| Compound | Case | Theory | Remark | Quadrupole coupling C_Q of ¹⁷O [MHz] |
|---|---|---|---|---|
| amorphous In-Zn-O with In:Zn = 1:5 | O atom (bonded to 1 In and 2 Zn; 2.76 Å from the defect) at interstitial H (charge +1; as a hydroxyl; nearest metals Zn at 2.4 Å, Zn at 2.4 Å, Zn at 2.6 Å, Zn at 2.6 Å and In at 2.7 Å) | LAK on r²SCAN geometries | such values missed their lab check; a learned potential made the glass | 2.81 |
| amorphous Ga-Zn-O with Ga:Zn = 2:1 | O atom (bonded to 2 Ga and 1 Zn at 1.84 to 1.92 Å), defect-free, melt-quenched sample 8 | LAK on r²SCAN geometries | such values missed their lab check; a learned potential made the glass | 5.10 |